Calculated properties

pristine TiN (100) facet, N atom (bonded to 2 H, and to Ti of the surface) of intact adsorbed NH2, adsorbed at an areal density of 0.86/nm² / r2SCAN ΔSCF on r2SCAN+rVV10 geometries (remark: not checked against measurements) / initial-state part of the N 1s shift (relative to N bonded to 3 H in gaseous NH3, after adding the adsorbate-free surface's work function) -1.14 eV
diamond cubic Si (Fd-3m), N on Si's site, charge +1, atom: N with 4 Si at 2.02 to 2.03 Å, part of the defect / r2SCAN ΔSCF (remark: such values missed their lab check; one k-point can split like atoms by about 0.3 eV) / initial-state part of the N 1s shift (relative to N on Si's site at charge -1) 2.53 eV
Ru(0001) fully covered with fcc-site H, N atom (in C11H24N3Zr, which has no bond to the surface; bonded to H, 2 C and Zr) of reacted ZrCp(NMe2)3 (turned into C11H24N3Zr (with H from the slab, with no bond to the surface)), adsorbed at an areal density of 0.99/nm² / r2SCAN ΔSCF on r2SCAN+rVV10 geometries (remark: not checked against measurements; other products may be lower) / initial-state part of the N 1s shift (relative to N bonded to 2 C and Zr in gaseous ZrCp(NMe2)3, after adding the adsorbate-free surface's work function) 3.97 eV